Calculated properties

Formula; Case; Functional; Remark; Result
Ge in place of Ga at the 180° domain wall on (10-10) in wurtzite GaN; the zigzag inversion boundary IDB*, charge +1, one defect per 99 Å² of wall, wall moving held flat; LDA on r²SCAN+rVV10 geometries; "not checked against measurements; uncorrected for its images' field, which can attract the wall"; "barrier to the wall stepping through the defect in the more favourable direction 3.520 eV; Ea for the wall step through the defect, harder direction 3.658 eV; largest overall uphill energy for the domain wall to get past the defect, easier of the two directions 3.593 eV; highest overall energy barrier for domain-wall motion past the defect in the harder direction 3.658 eV"
Si-for-Al substitution at the (213̄0) 180° domain wall of wurtzite-structure AlN; IDB* structure, kink-kink separation 2.5 cells, kink-mediated wall motion using the existing kinks, defect charge state q = +1, areal density 1/(82 Å²) on the wall; r²SCAN on r²SCAN+rVV10 geometries; "not checked against measurements; uncorrected for its images' field, which can attract the wall"; "barrier to the wall stepping through the defect in the more favourable direction 1.615 eV; Ea for the wall step through the defect, harder direction 1.615 eV; largest overall uphill energy for the domain wall to get past the defect, easier of the two directions 1.615 eV; highest overall energy barrier for domain-wall motion past the defect in the harder direction 1.673 eV"
Er-for-Al substitution at the (101̄0) 180° domain wall of wurtzite-structure AlN; zigzag inversion domain boundary (IDB*), charge state q = 0, one defect per 93 Å² of wall, planar wall motion; r²SCAN on r²SCAN+rVV10 geometries; not checked against measurements; "barrier to the wall stepping through the defect in the more favourable direction 3.262 eV; Ea for the wall step through the defect, harder direction 3.374 eV; largest overall uphill energy for the domain wall to get past the defect, easier of the two directions 3.349 eV; highest overall energy barrier for domain-wall motion past the defect in the harder direction 3.380 eV; energy barrier for moving the defect-free domain wall over the same wall area 3.110 eV"
V_N at a (213̄0) 180° domain wall in wurtzite AlN; IDB* structure, kink-kink separation 2.5 cells, kink-mediated wall motion using the existing kinks, defect charge state q = +3, areal density 1/(82 Å²) on the wall; PBEsol on r²SCAN+rVV10 geometries; "not checked against measurements; one structure has almost no gap; uncorrected for its images' field, which can attract the wall"; "barrier to the wall stepping through the defect in the more favourable direction 0.476 eV; Ea for the wall step through the defect, harder direction 0.482 eV; largest overall uphill energy for the domain wall to get past the defect, easier of the two directions 1.441 eV; highest overall energy barrier for domain-wall motion past the defect in the harder direction 1.885 eV"